Within PBEsol+DMFT, rock salt CoO (+0.8% biaxial strain in the (110) plane) (remark: not the ground state) is found to have a maximum dynamically screened moment of a d shell in the paramagnetic state of 2.858 μB and a largest instantaneous d-electron local moment of 2.882 μB. Within r²SCAN+SOC, Cr3Pd (Pm-3n) (on the lattice of V3Pd) is found to have a magnetization M of 0.99 μB per atom. Within hybrid DFT (HSE06), LaY5As6 (C2/m) (+2% biaxial strain in the (010) plane) is found to have a density of states N(E) averaged over approximately E_F ± 0.4 eV of 0.060 states/eV per atom. Within DFT (PBEsol), Mo3Si5Ge (C2, monoclinic) is found to have a K_0 of 214 GPa.